Calculated properties

N-doped Si3Ge (P-4m2, 6.25% of Ge sites substituted, 7.5×10²⁰ cm⁻³), ordered alloy, periodic array of neutral dopants, at the undoped r2SCAN lattice, site symmetry m, no spin-orbit coupling by TASK on r2SCAN geometries (remark: not checked against measurements; another form is close in energy, and other methods may prefer it; one dopant per cell can't show mixed charge states) => number of itinerant carriers in the host bands per dopant 0.00
Ge-doped 3C-SiC (F-43m, 7.6×10²⁰ cm⁻³, 1.56% of Si sites substituted), periodically repeated neutral dopants, lattice constants fixed at the undoped r2SCAN values, no SOC by LAK on r2SCAN geometries (remark: not checked against measurements) => number of itinerant carriers in the host bands per dopant 0.00
SiGe (F-43m) with Sn on 1.56% of the Si sites (3.7×10²⁰ cm⁻³), ordered alloy, periodic array of neutral dopants, at the undoped r2SCAN lattice, no spin-orbit coupling by r²SCAN (remark: not checked against measurements) => number of itinerant carriers in the host bands per dopant 0.00
InGaZnO4 (R3m) with S on 6.25% of the O sites (3.1×10²¹ cm⁻³), crystal with Ga and Zn in separate layers, periodic array of neutral dopants, site beside 1 Ga and 3 Zn, at the undoped r2SCAN lattice, site symmetry 3m, no spin-orbit coupling by TASK on r2SCAN geometries (remark: not checked against measurements; another form is close in energy, and other methods may prefer it) => number of itinerant carriers in the host bands per dopant 0.00
Ga-doped 3C-SiC (F-43m, 4.5×10²⁰ cm⁻³, 0.926% of C sites substituted), periodically repeated neutral dopants, lattice constants fixed at the undoped r2SCAN values, no SOC by r²SCAN (remark: not checked against measurements; one dopant per cell can't show mixed charge states) => number of itinerant carriers in the host bands per dopant 0.00
cubic diamond (Fd-3m) with 1.56% substitution of C by N (dopant density 2.8×10²¹ cm⁻³), periodic impurity array (q = 0), undoped r2SCAN latt. params., site sym. 3m, w/o SOC by LAK on r2SCAN geometries (remark: not checked against measurements; one dopant per cell can't show mixed charge states) => number of itinerant carriers in the host bands per dopant 0.00
InGaZnO4 (R3m) with Sb on 6.25% of the Ga sites (7.7×10²⁰ cm⁻³), crystal with Ga and Zn in separate layers, periodic array of neutral dopants, at the undoped r2SCAN lattice, no spin-orbit coupling by r²SCAN (remark: not checked against measurements; one dopant per cell can't show mixed charge states) => number of itinerant carriers in the host bands per dopant 0.00
β-Ga2O3 (C2/m) with Mo on 8.33% of the Ga sites (3.2×10²¹ cm⁻³), periodic array of neutral dopants, site beside 6 O, at the undoped r2SCAN lattice, no spin-orbit coupling by LAK on r2SCAN geometries (remark: not checked against measurements; one dopant per cell can't show mixed charge states) => number of itinerant carriers in the host bands per dopant 0.00
F-43m phase of SiGe with C-for-Si substitution at 6.25% of the Si positions (doping level 1.5×10²¹ cm⁻³), long-range-ordered alloy, regularly spaced neutral dopants, constrained to the pristine r2SCAN cell, no SO coupling by TASK on r2SCAN geometries (remark: not checked against measurements) => number of itinerant carriers in the host bands per dopant 0.00
SnO2 (P42/mnm) at a substitutional Ti doping level of 5.7×10²⁰/cm³ (2.08% of Sn positions), periodically repeated neutral dopants, lattice constants fixed at the undoped r2SCAN values, no SOC by r²SCAN (remark: not checked against measurements) => number of itinerant carriers in the host bands per dopant 0.00
GaAs (F-43m) with N on 3.12% of the As sites (6.9×10²⁰ cm⁻³), periodic array of neutral dopants, at the undoped r2SCAN lattice, no spin-orbit coupling by LAK on r2SCAN geometries (remark: not checked against measurements) => number of itinerant carriers in the host bands per dopant 0.00
Sn-doped Si (Fd-3m, 2.3×10²⁰ cm⁻³, 0.463 at.% substitutional Sn), periodically repeated neutral dopants, lattice constants fixed at the undoped r2SCAN values, no SOC by LAK on r2SCAN geometries (remark: not checked against measurements) => number of itinerant carriers in the host bands per dopant 0.00